Calculated properties

Within r²SCAN+rVV10, S substituting for N in Ti4InGeN2 in P-6m2 (1 in 8) is found to have a DOS near EF (about ±0.4 eV) of 0.574 states/eV per atom.
Within HSE06, a neutral W-on-Te antisite (site 2 of 2) in NbW3Se6Te2 in P3m1 (36-atom cell) is found to have a DOS near EF (about ±0.4 eV) of 0.244 states/eV per atom.